Calculated properties

Formula	Space group	Functional	Highest principal refractive index at 532 nm
perovskite CaHfO$_3$	-	r2SCAN with the gap of HSE06, with independent particles	2.00
trigonal Zn$_3$SeS$_2$	P3m1, #156	r2SCAN with the gap of HSE06, with independent particles	2.51
Zn3WN4	Pmn21	r2SCAN with the gap of HSE06, with independent particles	2.65
La3BiO6	Ibca	r2SCAN with the gap of HSE06, with independent particles	2.18
monoclinic Mg$_3$Al$_2$N$_4$	C2/c, #15	r2SCAN with the gap of HSE06, with independent particles	2.14
Mg5SeS4	I4/mmm	r2SCAN with the gap of HSE06, with independent particles	2.36
orthorhombic Ga$_2$AlN$_3$	Imm2, #44	r2SCAN with the gap of HSE06, with independent particles	2.22